Simulation summary

crystal	symmetry	system	method	remark	result
Pb$_4$GeTe$_5$	R$\bar{3}$m	(11$\bar{2}$0)-oriented surface, 8.9 Å film	GGA-PBEsol	-	ionisation energy 4.70 eV
BaAuSbTe$_3$	P2$_1$/m	-	HSE	-	theoretical E$_g$ (direct) 0.794 eV
intermetallic ZrPd$_2$Zn$_2$	-	thin film exposing the (100) face, about 11 Å thick (on the ordered crystal's own axes), with Au for the outermost Pd	r²SCAN	-	E$_{vac}$ − E$_F$ 4.60 eV
GeI$_2$	R$\bar{3}$m	-	LDA	-	m$_h$* (harmonic average over directions) 1.729 m_e
CoC$_4$N$_2$H$_4$Cl$_2$	-	nanosheet	HISS	-	E$_{vac}$ − E$_{CBM}$ 3.70 eV
lead tin selenide (PbSnSe$_2$)	P$\bar{1}$	neutral Pb-on-Sn antisite defect (site 1 of 2), 24-atom cell	HSE	-	theoretical E$_{gap}$ (HOMO-LUMO) 0.092 eV
MgCu$_2$SiS$_4$	I$\bar{4}$2m	(100)-oriented surface, 8.1 Å film	r²SCAN	-	surface energy σ 1.10 J/m²
CuAu-I-type NiMn	-	-	HSE	-	magnetic moment per atom 2.50 μ_B/atom
intermetallic RuCo$_2$Ag	P3m1	(11$\bar{2}$0)-oriented surface, 5.3 Å film	LDA	-	E$_{vac}$ − E$_F$ 4.42 eV
cerium niobium oxide (CeNbO$_4$)	I4$_1$/a	(001)-oriented surface, 5.6 Å film	GGA-PBEsol	-	surface energy σ 0.74 J/m²
InGaAsSb	P3m1	In-site Pb, 1 in 9	r²SCAN	doubtful	substitutional energy 1.18 eV
rubidium gadolinium telluride (RbGdTe$_4$)	P4/nbm	Te-site S, 1 in 16	r²SCAN	-	net μ$_{spin}$ per cell 28 Bohr magnetons; largest on-site spin moment 7.087 Bohr magnetons
Ag2CuAl4	Imm2	neutral Ag vacancy (next to 2 Ag, 9 Al and 1 Cu), 35-atom cell, from the pure elements	rev-vdW-DF2	doubtful: it includes the strain energy of another functional's geometry	E$_f$ 0.34 eV
orthorhombic TiMoAg3Al3	Pmmm	-	PBEsol+DMFT	-	maximum long-time d-shell magnetic moment in the paramagnetic phase 0.386 Bohr magnetons; largest instantaneous d-shell magnetic moment 1.843 Bohr magnetons; QP mass enhancement 1.243
In$_2$Ga$_4$P$_3$As$_3$	P1	neutral As-on-In antisite defect (next to 4 As), 24-atom cell	r²SCAN	-	average outward movement of the atoms coordinating the defect site -0.007 Å; maximum host-atom displacement Δr$_{max}$ 0.108 Å
niobium palladium sulfide (Nb$_3$PdS$_6$)	R$\bar{3}$	(11$\bar{2}$0)-oriented surface, 8.7 Å film	GGA-PBEsol	-	density of states within about 0.2 eV of the Fermi energy 0.446 states/eV per atom
intermetallic Y$_3$Pd$_8$Cu	Cm	neutral vacancy on the Pd sublattice (site 2 of 4), 36-atom cell, from the pure elements	r2SCAN+SOC	doubtful: it includes the strain energy of another functional's geometry	E$_f$ 1.64 eV
intermetallic RbMgBi	P4/nmm	neutral vacancy on the Mg sublattice, 24-atom cell	DD-PBE0	doubtful	net μ$_{spin}$ per cell 0.500 Bohr magnetons; largest on-site spin moment 0.066 Bohr magnetons
Ga2NAs	Pm	O substituting for N (site 3 of 3), 1 in 6	HSE	doubtful: it includes the strain energy of another functional's geometry	substitutional energy -2.61 eV
silver copper indium selenide (AgCuIn$_2$Se$_4$)	I$\bar{4}$2m	(100)-oriented surface, 11.8 Å film	HLE16	-	E$_{vac}$ − E$_{CBM}$ 6.36 eV
Ag6InSb	Pmm2	-	r²SCAN	-	unit-cell edge length a 4.842 Å; b 6.003 Å; cell parameter along the c axis 5.204 Å
TiMoGa	I4mm	Al substituting for Ga, 1 in 9	GGA-PBEsol	-	substitutional energy 0.16 eV
Hf$_3$Sn$_2$S$_7$Se$_3$	P3m1	-	rVV10	-	theoretical largest energy gap near the Fermi level 0.300 eV; theoretical E$_{gap}$ (HOMO-LUMO) 0.300 eV
CaPb$_4$Te$_2$Se$_3$	Cm	-	r²SCAN	doubtful	electron band mass 0.22 m_e